Calculated properties

BaZnO2 (barium zincate) [P3_121] was studied in py-sc-fermi, on r2SCAN's energies with HSE06's band edges (remark: or more), where its Fermi level at 300 K, below the conduction-band bottom equals 0.64 eV.